First-principles data

B4 Si3 (P-1) | r²SCAN | density 2.39 g/cm³ | energy above competing phases 38 meV/atom | cohesive energy 5.53 eV/atom | states at Fermi level 0.02 per eV per atom
Ir1 O3 V1 (P2_1) | r2SCAN+U | density 9.04 g/cm³ | energy above competing phases 100 meV/atom | states at Fermi level 0.25 per eV per atom
Bi3 Ca3 Rh1 (P-3m1) | r²SCAN | density 6.82 g/cm³ | energy above competing phases 73 meV/atom | cohesive energy 3.41 eV/atom | states at Fermi level 0.20 per eV per atom
Mg2NbN3 (P21/c) | r²SCAN | density 4.83 g/cm³ | energy above competing phases 11 meV/atom | cohesive energy 5.27 eV/atom
Co2 Pd1 (P-3m1) | r²SCAN | density 10.08 g/cm³ | energy above competing phases 107 meV/atom | cohesive energy 4.42 eV/atom | states at Fermi level 0.79 per eV per atom
Bi2 Fe1 Te5 Zn1 (Cm) | r2SCAN+rVV10 | density 6.86 g/cm³
Fe1 O4 Os1 (P-42_1m) | r²SCAN | density 8.15 g/cm³ | energy above competing phases 10 meV/atom | cohesive energy 5.38 eV/atom
Mo2 O5 Si1 (P2_1/c) | r²SCAN | density 5.96 g/cm³ | energy above competing phases 55 meV/atom | cohesive energy 6.03 eV/atom
As2 O9 Pd2 Rb4 (P4_2/m) | vdW-DF-cx | density 4.63 g/cm³ | energy above competing phases 91 meV/atom
Au2 O6 Ru1 Sc1 (C2) | r²SCAN | density 7.96 g/cm³ | energy above competing phases 50 meV/atom | cohesive energy 4.76 eV/atom | states at Fermi level 0.21 per eV per atom
Bi1 O4 P1 (Cmcm) | r²SCAN | density 5.89 g/cm³ | energy above competing phases 68 meV/atom | cohesive energy 4.86 eV/atom [lab value: Bi1 O4 P1 (P21/m): density 6.323 g/cm³]
B16 Rh9 Sc5 Y4 Zr2 (P-6m2) | r²SCAN | density 6.78 g/cm³ | energy above competing phases 44 meV/atom | cohesive energy 6.30 eV/atom | states at Fermi level 0.40 per eV per atom